DFT results

Compound; Symmetry; Functional; Result
monoclinic In2Cu2Te3S; C2, monoclinic; r²SCAN; mean electron effective mass 0.06 electron masses
monoclinic SiGeS2Se2; P2_1, monoclinic; rVV10; calculated band gap 1.6 eV